As1 Ga1 Pt5 (No. 123) by OFR2 => density of states within about 0.2 eV of the Fermi level 0.158 states/eV per atom
Fe3 Mn1 Ni8 (No. 69), +4.5% shear strain between [001] and [010] by WC => calculated band gap 0.0 eV